DFT results

1. monoclinic strontium selenate [P2_1/c, no. 14]: a fit to the RPA's screening (on r2SCAN's bands) inverse range of the screening 1.40 Å⁻¹
2. trigonal Ti4SiB7 [P-3m1, no. 164]: r²SCAN net magnetic moment 0.00 μB per atom
3. La3NTe3 [P-1]: r2SCAN+rVV10 theoretical least direct gap 1.59 eV
4. orthorhombic Sn3CuRh2Zr3 [Imm2, no. 44]: r²SCAN net magnetic moment 0.00 μB per atom
5. Mg3ZnO4 [Pmmm], Li on Mg's site: the study of a defect (r2SCAN, against HSE06's band edges, with one trapped carrier's self-interaction removed) defect's formation energy in mid-gap, under the growth that favours it -0.55 eV
6. rhombohedral Co2MoO7Te [R3, no. 146]: r2SCAN+U+rVV10 (remark: the magnetic order is undecided) net magnetic moment 0.55 μB per atom
7. orthorhombic Lu2Pr2BaO7 [Cmc2_1, no. 36]: r2SCAN+rVV10 electrons' distance to the next band at their edge 0.17 eV, holes' least distance to the next band, among the states near their edge 0.00 eV, hole mass in the lightest direction 0.78 mₑ, hole mass in the heaviest direction 35.9 mₑ, distance from the holes' edge to the other spin's 0.00 eV, holes' distance to the next band at their edge 0.06 eV
8. Cs5In(CN2)3 [P1], (010) surface: r²SCAN surface energy 0.19 J/m²
9. hexagonal tantalum(V) oxide [P6/mmm, no. 191]: r²SCAN bulk modulus 153 GPa
10. tetragonal Y10CsO10 [I4/mmm, no. 139]: r2SCAN+rVV10 volume 23.6 Å³ per atom
11. Ge7Se12F4 [P-4]: r2SCAN+rVV10 net magnetic moment 0.00 μB per atom
12. hexagonal Sn3Ta2Ti4C4 [P6_3/mmc, no. 194]: r²SCAN volume 14.5 Å³ per atom